Computed values

Q: What does PET-OMat-S (machine-learned potential) give for Cr3Ru in Cmcm?
A: The volume is 12.3 Å³ per atom.